Calculated properties

Formula & System & Method & Remark & Result \\
\hline
reaction Hf(SiCl$_3$)Cl$_3$(g) → HfCl$_3$(g) + SiCl$_3$(g) & - & ωB97M-V//ωB97X-D3(BJ) & not checked against measurements & bond dissociation energy at 0 K 2.80 eV \\
beta-N$_4$Si$_3$ & vacancy–vacancy defect pair ($\mathrm{V_{N}}$–$\mathrm{V_{Si}}$), N site surrounded by 3 Si atoms averaging 1.73 Å away, m$_{tot}$(q = -2) = 1 μB, m$_{tot}$(q = -3) = 0 μB & hybrid DFT (HSE06) & one charge is never the lowest (negative U); such barriers missed their lab check, and real ones can be far lower & classical capture barrier from the configuration-coordinate curves (electron capture at charge -2) 1.70 eV; Marcus capture barrier (electron capture at charge -2) 2.14 eV; Marcus capture barrier (hole capture at charge -3) 0.81 eV \\
gaseous Sn(acac) & name: (acetylacetonato)tin & B2GP-PLYP-D3(BJ)//ωB97X-D3(BJ) & not checked against measurements; a ground state's spin is unsure & adiabatic electron affinity 0.37 eV; anion vertical detachment energy 0.72 eV \\
the gas-phase dissociation SiF2I2⁻ → SiFI2⁻ + F & - & ωB97M-V//ωB97X-D3(BJ) & not checked against measurements & dissociation energy at 0 K 4.60 eV \\
HF* → F* + H* on O-precovered Mo(110) (10.7 O/nm²) & A = 1.12 nm² & harmonic transition-state theory on optB88-vdW//rev-vdW-DF2 & the same calculation in rev-vdW-DF2 missed its lab check on clean surfaces' barriers; the layer has a lower arrangement that the search missed & log10 of the forward rate constant in s⁻¹ (200 °C) 5.7; log10 of the forward rate constant in s⁻¹ (300 °C) 7.0; log10 of the forward rate constant in s⁻¹ (400 °C) 7.9; log10 of the reaction probability per collision from the gas (300 °C, if the layer doesn't block it) -4.7 \\
gas-phase reaction Ti(NEtMe)(OMe)3 → Ti(OMe)3 + NEtMe & - & a collision-limit estimate on ωB97M(2)//PBE0-D3(BJ) & not checked against measurements & log10 of an upper bound on the high-pressure rate constant in s⁻¹ (200 °C) -11.2; log10 of an upper bound on the high-pressure rate constant in s⁻¹ (300 °C) -5.5; log10 of an upper bound on the high-pressure rate constant in s⁻¹ (400 °C) -1.5 \\
amorphous InGaZnO4 & O atom (bonded to 2 In, 1 Ga and 1 Zn; 3.97 Å from the defect) at interstitial H (charge -1; as H on metal; nearest metals Zn at 1.6 Å, In at 2.1 Å, Zn at 2.8 Å, In at 3.0 Å and Ga at 3.3 Å) & LAK on r2SCAN geometries & such values missed their lab check; a learned potential made the glass; usually not the lowest form at this charge & quadrupole coupling C_Q of ¹⁷O 3.06 MHz \\
fragmentation [RuF]⁺ → [Ru]⁺ + F (gas phase) & - & ωB97M-V//ωB97X-D3(BJ) & not checked against measurements; includes a large, rough spin-orbit shift; an atom's spin-orbit lowering may be too small & dissociation energy at 0 K 3.12 eV \\